Y10PtAl3 in P63/mmc was studied in DFT-r2SCAN, where its site moments (Al) equals 0.03 μB.
Fe5CoPt4 in Pmmm was studied in DFT-r2SCAN, where its site moments (Co) equals 1.92 μB.
Within DFT-r2SCAN, Ta5MnRu6 in Immm is found to have a site moments (Mn) of 3.99 μB.
Within DFT-r2SCAN, MoMnIrGe in F-43m is found to have a site moments (Mo) of -0.98 μB, a site moments (Mn) of 3.21 μB and a site moments (Ir) of 0.04 μB.
K2NaHgF6 in P21/c was studied in DFT-r2SCAN, where its site moments (Hg) equals 0.34 μB.
Within DFT-r2SCAN, TaFe4Au in F-43m is found to have a site moments (Ta) of -0.79 μB, a site moments (Fe) of 2.62 μB and a site moments (Au) of 0.04 μB.
VRh2Pt4 in C2/m was studied in DFT-r2SCAN, where its site moments (V) equals 0.13 μB and its site moments (Rh) equals -0.04 μB.
KNaPuBr6 in P-31c was studied in r2SCAN+U, where its site moments (Pu) equals 4.03 μB and its site moments (Br) equals -0.04 μB.